Calculated properties

Compound; Case; Theory; Remark; Bond length O-Ir [Å]; Bond length O-W (to the adsorbate) [Å]
(2×2)-O_fcc/Ir(111) at θ_O = 0.25; "surface O atom (bonded to Ir, and to W of the adsorbate; 0.8 Å above the adsorbate-free surface's top heavy atom) beside reacted WCl6 (split into Cl5W (on Ir and O) and Cl (on Ir)), surface coverage 0.98 nm⁻²"; r²SCAN+rVV10; other products may be lower; 1.99; 1.76